Computed values

(0 1 0) Y3Co2Sn3 surface (C2/m), 8.6 Å thick by r2SCAN meta-GGA → DOS near EF (about ±0.2 eV) 0.789 states/eV per atom